Computed values

At the rVV10 level, KZnP(11-20) (space group P6_3/mmc, #194) (t_film = 6.1 Å) shows an E_vac − E_VBM of 4.06 eV.
At the r2SCAN meta-GGA level, YZr2Zn9 (space group R-3m) shows a unit-cell parameter a of 5.250 Å, a c lattice constant of 24.91 Å, a volumetric mass density of 7.204 g/cm^3, a nearest-neighbor distance averaged over all atoms of 2.673 Å and a smallest interatomic separation of 2.553 Å.
According to r2SCAN+D3(BJ), Ba3Ta2TiO9 (space group P-3m1, #164) has a density of states within about 0.4 eV of the Fermi energy of 0.248 states/eV per atom.
At the r2SCAN meta-GGA level, Ti2Fe3Sb2(11-20) (space group R3m, #160) (t_film = 4.2 Å) shows a surface energy per unit area of 1.80 J/m^2.
According to DFT (PBEsol), a slab model of the (101) surface of Sr2YCu3O6 (ca. 11 Å thick, in the ordered crystal's own setting, outermost Cu sites occupied by Ag) has a nearest-neighbor distance averaged over all atoms of 1.997 Å, a vertical distance between the top and bottom atoms of 10.26 Å and a separation between a replacement atom and the closest atom in the rest of the thin film of 2.009 Å.
At the GAM level, MgYAg6 (space group C2/m) shows a density of states within about 0.4 eV of the Fermi energy of 0.392 states/eV per atom.
According to rev-vdW-DF2, the neutral selenium vacancy (site 3 of 3) in TaWSe3Te (space group P-6m2, #187) (supercell of 36 atoms) has a density of states within about 0.4 eV of the Fermi energy of 0.514 states/eV per atom.
In the lab, Cd0.75Hg0.25Te (alloy, F-43m) shows an optical gap of 1.15 eV (film, electrodeposited as x = 0.72, annealed at 300 C with Hg loss, optical absorption). At the HSE06 hybrid DFT level, a gallium substitutional on mercury in ordered Cd0.75Hg0.25Te (space group Amm2, #38) (sublattice concentration 1/4) shows a calculated width of the largest electronic gap close to EF of 0.729 eV and a calculated ε(lowest unoccupied) − ε(highest occupied) of 0.000 eV.